Calculated properties

| compound | symmetry | case | functional | result |
|---|---|---|---|---|
| Ru3Rh | C2/m | - | DFT (r2SCAN) | formation energy -0.01 eV per atom |
| Cu3Be5Fe2O5 | P3m1, No. 156 | - | DFT (r2SCAN) | formation energy -1.80 eV per atom |
| Li3Ga2N3 | R-3m | - | hybrid DFT (HSE06) | net magnetic moment 0.00 μB per atom |
| CsY3Te4(0001) | R-3m, No. 166 | - | r2SCAN+rVV10 | work function 1.79 eV |
| Sc2Ge3Te | Cmcm, No. 63 | - | r2SCAN+rVV10 | volume 20.1 Å³ per atom |
| NiZn3 | Pm-3m | (221) surface, no spin | DFT (r2SCAN) | surface energy 1.30 J/m² |
| BaAc4NiS4 | Pmmn | - | DFT (r2SCAN) | density 7.11 g/cm³; energy above competing phases 34 meV/atom; cohesive energy 5.14 eV/atom; states at Fermi level 0.51 per eV per atom |
| potassium pyrosulfate | C2/c, No. 15 | - | DFT (r2SCAN) | bulk modulus 27 GPa |
| HfTa2ON4 | Cmcm | (110) surface | DFT (r2SCAN) | surface energy 1.34 J/m² |
| Zr5O2N5 | C2/m | - | DFT (r2SCAN) | shear modulus 128 GPa; Young's modulus 326 GPa |
| Y2GaIrW2O12 | P2_1, No. 4 | - | DFT (r2SCAN) | formation energy -2.55 eV per atom |
| tantalum oxytriiodide | P2_1/m, No. 11 | - | r2SCAN+rVV10 | shear modulus 13 GPa; Young's modulus 34 GPa |
| Ra3SnO | P6_3/mmc, No. 194 | - | hybrid DFT (HSE06) | calculated band gap 0.63 eV |
| HfSn3O8 | Pmma, No. 51 | - | DFT (r2SCAN) | density 7.51 g/cm³; energy above competing phases 12 meV/atom; cohesive energy 5.58 eV/atom |
| Ag10Ru(PO4)4F | C2, No. 5 | - | DFT (r2SCAN) | formation energy -1.27 eV per atom |
| BaSi2S5 | I-42d, No. 122 | Ag_Ba | the study of a defect (r2SCAN, against HSE06's band edges) | defect's formation energy in mid-gap, under the growth that favours it 0.41 eV |